Simulation summary

Calculations on the reaction O-AlH2(NMe3)* + O3 → O-AlH(NMe3)(OOOH)* (oxidant's insertion; following O-H* + AlH3(NMe3) → O-AlH2(NMe3)* + H2; the grafted Al is bonded to one O of the surface) on hydroxylated α-cristobalite SiO₂(101) with 4.9 single silanols per nm² (1.63 nm² slab cell) with HSE06-D3(BJ)//r²SCAN+rVV10 (remark: not checked against measurements) yield an adsorption energy before reaction (negative if bound) of -0.25 eV, a reaction energy (from the separated reactants to the product) of -4.17 eV and a reaction energy (from the separated reactants to the product, at the best site found) of -4.35 eV.

Calculations on the etch step (*Ge)2(*GeBr)GeBr + HCl(g) → (*Ge)2GeBrCl + *GeHBr (HCl breaking the Ge-Ge dimer bond) on Br-Ge(100) surface (2×1, 1 Br on each dimer atom) (periodic slab with a lateral area of 1.28 nm²) with HSE06-D3(BJ)//r²SCAN+rVV10 with a ωB97M-V cluster correction (remark: not checked against measurements) yield an adsorption energy before reaction (negative if bound) of -0.17 eV and a reaction energy (from the separated reactants to the product) of 0.46 eV.

With HSE06-D3(BJ)//r²SCAN+rVV10 with a ωB97M-V cluster correction, we obtain for the reaction GeH3SiH3(g) → GeH2SiH3* + H* (dissociative adsorption) at the two atoms of one dimer (bare Si and bare Si) on otherwise hydrogen-covered, 2×1-reconstructed (001) surface of silicon (periodic cell with a 2.36 nm² cross section) (remark: not checked against measurements) an adsorption energy before reaction (negative if bound) of -0.60 eV and a reaction energy (from the separated reactants to the product) of -2.80 eV.